Computed values

[DFT (r2SCAN)] Al1 Ga1 S2 Se1(010) slab in Cm, #8, 11.2-Å-thick slab: E_vac − E_CBM = 3.97 eV